First-principles data

| compound | symmetry | case | method | result |
|---|---|---|---|---|
| Zr₂AgAl | P4/mmm, no. 123 | - | HISS | density of states within about 0.4 eV of the Fermi energy 0.639 states/eV per atom |
| LaGa3 | P63/mmc | Si substituting for Ga, 1 in 18 | r2SCAN+SOC | density of states within about 0.4 eV of the Fermi energy 0.274 states/eV per atom |
| Ta2RuCo5 | Cmmm | - | DFT (r2SCAN) | density of states within about 0.4 eV of the Fermi energy 0.921 states/eV per atom |
| V₃B₂ | P4/mbm, no. 127 | Sn at the vanadium position (Sn(V)) (12-fold site), on 1 of 18 sublattice sites | hybrid DFT (HSE06) | density of states within about 0.4 eV of the Fermi energy 0.269 states/eV per atom |
| ZnNbF₆ | P312, no. 149 | neutral Ar in an interstitial position (Arᵢ), 24-atom supercell | DFT (r2SCAN) | density of states within about 0.4 eV of the Fermi energy 0.551 states/eV per atom |
| Ca₂TaPt₃Si₄ | P4̄m2, no. 115 | neutral missing Ta atom (v(Ta)), 40-atom supercell | DFT (PBEsol) | density of states within about 0.4 eV of the Fermi energy 0.444 states/eV per atom |
| ordered W₀.₅Mo₀.₅Ge₀.₂₅Si₁.₇₅ | P4mm, no. 99 | neutral missing Ge atom (v(Ge)), 48-atom supercell | HSE12s | density of states within about 0.4 eV of the Fermi energy 0.208 states/eV per atom |
| molybdenum mononitride | P6₃/mmc, no. 194 | Zr at the Mo position (Zr(Mo)) (site 1 of 2), on 1 of 36 sublattice sites | DFT (PBEsol) | density of states within about 0.4 eV of the Fermi energy 0.411 states/eV per atom |
| Mn₃Pd₁₂Sb | P4/mmm, no. 123 | neutral antisite Mn on the Pd sublattice (Mn(Pd)) (site 5 of 5), 32-atom supercell | r2SCAN+rVV10 | density of states within about 0.4 eV of the Fermi energy 0.599 states/eV per atom; spin polarisation near the Fermi level -13.01 %; total spin moment ms of the cell 34.09 μ_B; largest atomic spin magnetic moment 4.288 μ_B |
| Ti₂VC₃ | I4/mmm, no. 139 | N at the C position (N(C)) (next to 5 Ti and 1 V), dopant: N, 6.67% | HISS | density of states within about 0.4 eV of the Fermi energy 0.261 states/eV per atom |
| InAu2Sb | P4/mmm | Ge substituting for Sb, 1 in 8 | HSE12s | density of states within about 0.4 eV of the Fermi energy 0.372 states/eV per atom |
| Sb₆S₂Se₂Te₅ | P1̄, no. 2 | neutral antisite Sb on the Se sublattice (Sb(Se)), 30-atom supercell | DFT (LDA) | density of states within about 0.4 eV of the Fermi energy 0.311 states/eV per atom |
| CaPtIn₅ | P4/mmm, no. 123 | - | r2SCAN+rVV10 | density of states within about 0.4 eV of the Fermi energy 0.314 states/eV per atom |
| Nb3Ir | Pm-3n | Lu substituting for Nb, 2.08% Lu | HISS | density of states within about 0.4 eV of the Fermi energy 0.361 states/eV per atom |
| YZn₂Al₂ | I4/mmm, no. 139 | In at the Al position (In(Al)), dopant: In, 10% | r2SCAN+SOC | density of states within about 0.4 eV of the Fermi energy 0.256 states/eV per atom |
| Ti2ZnAl3 | P63/mmc | neutral Al-on-Zn antisite, 36-atom cell | vdW-DF2 | density of states within about 0.4 eV of the Fermi energy 0.669 states/eV per atom |
| Ti4TaAl2C3 | R3m | S substituting for C (site 3 of 3), 1 in 12 | DFT (r2SCAN) | density of states within about 0.4 eV of the Fermi energy 0.349 states/eV per atom |
| Ba2Zn | I4/mmm | - | HISS | density of states within about 0.4 eV of the Fermi energy 0.851 states/eV per atom |
| NbWS₃Se | - | neutral antisite S on the Se sublattice (S(Se)) in a sheet, 36-atom supercell | r2SCAN+SOC | density of states within about 0.4 eV of the Fermi energy 0.406 states/eV per atom |
| NbW₂MoCo₈ | P4̄m2, no. 115 | vanadium at the W position, on 1 of 4 sublattice sites | DFT (r2SCAN) | density of states within about 0.4 eV of the Fermi energy 1.055 states/eV per atom; spin polarisation near the Fermi level -19.76 %; total spin moment ms of the cell 31.42 μ_B; largest atomic spin magnetic moment 1.853 μ_B |
| cubic perovskite strontium ferrate(IV) | Pm3̄m, no. 221 | P at the O position (P(O)), on 1 of 24 sublattice sites | r2SCAN+rVV10 | density of states within about 0.4 eV of the Fermi energy 0.235 states/eV per atom; total spin moment ms of the cell 34.71 μ_B; largest atomic spin magnetic moment 3.853 μ_B |
| Ca₂Zn₇Al | P4̄m2, no. 115 | neutral native Ca interstitial (Caᵢ), 30-atom supercell | DFT (PBEsol) | density of states within about 0.4 eV of the Fermi energy 0.416 states/eV per atom |
| Sc₂Pd₅Au₅ | C2/m, no. 12 | Cd at the Au position (Cd(Au)) (next to 4 Au, 6 Pd and 2 Sc), on 1 of 15 sublattice sites | hybrid DFT (HSE06) | density of states within about 0.4 eV of the Fermi energy 0.251 states/eV per atom |
| WMo8Pt3 | P2/m | - | HSE03 | density of states within about 0.4 eV of the Fermi energy 0.703 states/eV per atom |
| paramontroseite vanadium dioxide | Pnma, no. 62 | Cl at the O position (Cl(O)) (site 1 of 2), on 1 of 16 sublattice sites | DFT (r2SCAN) | density of states within about 0.4 eV of the Fermi energy 0.396 states/eV per atom; spin polarisation near the Fermi level 99.79 %; total spin moment ms of the cell 9 μ_B; largest atomic spin magnetic moment 1.363 μ_B |
| Ca₂Cu₄Zn₃Al | P4̄m2, no. 115 | neutral missing Ca atom (v(Ca)), 30-atom supercell | DFT (r2SCAN) | density of states within about 0.4 eV of the Fermi energy 0.414 states/eV per atom |
| tetragonal yttrium dicarbide | I4/mmm, no. 139 | Lu at the Y position (Lu(Y)), on 1 of 8 sublattice sites | r2SCAN+SOC | density of states within about 0.4 eV of the Fermi energy 0.247 states/eV per atom |
| Sc3SiC | Pm-3m | - | DFT (r2SCAN) | density of states within about 0.4 eV of the Fermi energy 0.423 states/eV per atom |
| Sr₃Pt₇Zn₂ | C2/m, no. 12 | Ni at the Zn position (Ni(Zn)), on 1 of 6 sublattice sites | BEEF-vdW | density of states within about 0.4 eV of the Fermi energy 0.518 states/eV per atom |
| ZrNiCuSi₂ | I4̄m2, no. 119 | Y at the Zr position (Y(Zr)), on 1 of 5 sublattice sites | rev-vdW-DF2 | density of states within about 0.4 eV of the Fermi energy 0.328 states/eV per atom |
| VWMoRu | F4̄3m, no. 216 | Hf at the vanadium position (Hf(V)), on 1 of 8 sublattice sites | DFT (r2SCAN) | density of states within about 0.4 eV of the Fermi energy 0.881 states/eV per atom |
| ScZr₃Sn₂ | P4̄m2, no. 115 | neutral missing Sn atom (v(Sn)), 24-atom supercell | DFT (LDA) | density of states within about 0.4 eV of the Fermi energy 1.017 states/eV per atom |